Calculated properties

Calculations on the tin lead silicide Sn2PbSi5 (space group P-42m, tetragonal) (uniaxially strained by -2.25% along [001]) with PET-MAD-S 1.6 (machine-learned potential) yield a cell volume per atom of 25.8 Å3/atom.

Calculations on Al3 As4 B1 (space group Amm2, orthorhombic) with hybrid DFT (HSE06) yield a calculated band gap of 1.18 eV.

With WC, we obtain for the niobium vanadium fluoride NbVF6 (space group I4/mmm, tetragonal) (under biaxial strain of +1.5% in the (001) plane) a DOS within ~0.4 eV of EF of 0.507 states/eV per atom and a largest local magnetic moment (spin contribution) of 2.317 μB.

With DFT (LDA), we obtain for Li2PbGeS3Se (space group Cm) (remark: doubtful: it includes the strain energy of another functional's geometry) a formation energy of -0.86 eV per atom.

Calculations on the rubidium lithium chloride RbLiCl2 (space group P4/nmm, tetragonal) (+2.4% strain along [001], no Poisson relaxation) with DFT (r2SCAN) yield a strain energy Es of 1.796 meV atom⁻¹ and an axial stress under uniaxial loading (tensile positive) of 0.880 GPa.

With DFT (r2SCAN), we obtain for C1 N1 Ta2 (space group P3m1, trigonal) (under biaxial strain of -3% in the (0001) plane) a DOS within ~0.2 eV of EF of 0.520 states/eV per atom, an average band velocity magnitude at EF of 3.928 10⁵ m/s and an average in-plane normal stress (+ tensile, − compressive) of -10.16 GPa.

With hybrid DFT (HSE06), we obtain for CuCoZnGa (space group F-43m) a lowest ω_opt(Γ) (< 0 if imaginary) of 156.8 cm^-1.

Calculations on BaIn5 intermetallic (space group P6/mmm, hexagonal) with DFT (LDA) yield a DOS within ~0.2 eV of EF of 0.489 states/eV per atom.

With SevenNet-0 (machine-learned potential), we obtain for the bismuth aluminum gallium oxide Bi4Al3GaO12 (space group P-1, triclinic) (remark: without LO-TO splitting) a highest Γ-point phonon frequency of 668 cm^-1.

With DFT (r2SCAN), we obtain for TiWCu intermetallic (space group P4/nmm, tetragonal) ((110)-plane biaxial strain: +3.6%, cell clamped out of plane) a DOS within ~0.2 eV of EF of 0.526 states/eV per atom, an unscreened plasma energy averaged over polarisation directions of 4.033 eV, a direction-averaged ρλ of 13.24 10⁻¹⁶ Ω m², a strain energy Es of 47.16 meV atom⁻¹ and an average in-plane normal stress (+ tensile, − compressive) of 13.09 GPa.

With DFT (PBEsol), we obtain for Bi2InSe4Cl (space group C2/m) an electron band mass of 0.20 mₑ.

Calculations on hcp Na with DFT (LDA) yield a calculated band gap of 0.00 eV. Experiment gives Na (phase not stated) a band gap of 0 eV (a metal, no gap).

Calculations on the magnesium zirconium oxide Mg2ZrO4 (space group C2/m, monoclinic) with r2SCAN+D3(BJ)-ATM yield a mean clamped-ion dielectric constant of 3.290 and a directionally averaged long-wavelength refractive index of 1.814.

Calculations on tetragonal Ag2CdI4 (space group I-42m, tetragonal) (under biaxial strain of +2.4% in the (100) plane) with vdW-DF-cx (remark: without LO-TO splitting) yield a highest Γ-point phonon frequency of 152 cm^-1.

With TASK, we obtain for Al4 As2 N1 P1 (space group P-4m2, tetragonal) an electron band mass of 0.26 mₑ.

Calculations on Rb4 S1 Se1 (space group P4/mmm, tetragonal) (under biaxial strain of -1% in the (001) plane) with vdW-DF-cx yield a lowest ω_opt(Γ) (< 0 if imaginary) of 44.34 cm^-1.